(110)-oriented BeMoTi2 surface (space group P4/mmm) by DFT (r2SCAN) => surface energy γ 2.33 J/m²
Th5Y (space group P-3m1) by DFT (LDA) => net magnetic moment μ 0.00 μB/atom
La3Al2CrO9 (space group C2) by DFT (r2SCAN) => formation energy -3.47 eV atom⁻¹
nickel germanide (NiGe) (space group Pm-3m) by DFT (r2SCAN) => density ρ 8.62 g/cm^3, cohesive energy per atom 4.23 eV atom⁻¹, density of states at the Fermi level 0.461 per eV per atom
Ni5SiO7 (space group C2/m) by a learned potential, on slabs that it relaxed and DFT didn't => weighted surface energy ⟨γ⟩ from the Wulff construction (slabs optimised with an ML potential, not with DFT) 0.93 J/m², surface area share of the dominant form in the equilibrium morphology (slabs relaxed by ML potential, not DFT) 59 %, equilibrium crystal shape (ECS) flatness (slabs relaxed by ML potential, not DFT) 2.66, equilibrium crystal shape (ECS) elongation from MLFF-relaxed slabs without DFT relaxation 1.13, Wulff particle sphericity Ψ (surface slabs relaxed by a machine-learning force field, not DFT) 0.73
ZnCdRb2H2Te2 (space group P2_1/m) by r2SCAN+rVV10 => density ρ 4.07 g/cm^3, decomposition energy ΔE_d (compound minus competing phases) 50 meV/atom, cohesive energy per atom 2.40 eV atom⁻¹
H3P7O9 (space group P1), no spin by DFT (r2SCAN) => density ρ 1.62 g/cm^3, cohesive energy per atom 4.40 eV atom⁻¹
(10-12)-oriented Mo2GeC surface (space group P6_3/mmc) by DFT (r2SCAN) => electron work function 4.07 eV